First-principles data

(101) tetragonal FeIr3Ga2 surface (#123), film 11.4 angstroms in thickness / DFT-HSE06 / net magnetic moment μ: 0.68 μ_B/atom
EuVO4 (I41/a), (001) surface, 11.3 Å film / DFT-PBEsol / net magnetic moment μ: 1.00 μ_B/atom
CeSbTe, (001) slab, around 9 angstroms thick, outermost tellurium swapped out for selenium / DFT-HSE06 / net magnetic moment μ: 0.33 μ_B/atom
orthorhombic TiMoCo6 (#25) / optPBE-vdW / net magnetic moment μ: 0.61 μ_B/atom
(100) tetragonal RuCoNi surface (#107), film 10.2 angstroms in thickness / HSE03 (remark: doubtful) / net magnetic moment μ: 1.52 μ_B/atom
KMnVF6 (P312), (11-20) surface, 8.2 Å film / DFT-r2SCAN / net magnetic moment μ: 0.78 μ_B/atom
tetragonal Rb2CrCl4 (rubidium tetrachlorochromate(II)) (#139), (100) surface, film 7.4 angstroms in thickness / DFT-PBEsol / net magnetic moment μ: 0.57 μ_B/atom
Mn2GaGe (I4mm), (100) surface, 5.4 Å film / DFT-PBEsol (remark: doubtful) / net magnetic moment μ: 0.50 μ_B/atom
(100) orthorhombic AgNi2GaF8 surface (#65), film 10.0 angstroms in thickness / WC / net magnetic moment μ: 0.33 μ_B/atom
rhombohedral V2S3 (vanadium(III) sulfide) (#167), (11-20) surface, film 8.4 angstroms in thickness / DFT-PBEsol / net magnetic moment μ: 0.29 μ_B/atom
(010) orthorhombic BaSr2FeO5 surface (#71), film 5.8 angstroms in thickness / DFT-r2SCAN (remark: doubtful) / net magnetic moment μ: 0.44 μ_B/atom
orthorhombic Ag2NiGaF8 (#65) / DFT-r2SCAN / net magnetic moment μ: 0.08 μ_B/atom